Calculated properties

- PtCuAl$_{6}$ (Pmmm), Si atom occupying an Al lattice site (site 1 of 3), 1 out of 24: TM DOS within ~0.4 eV of E$_{F}$ 0.342 states/eV per atom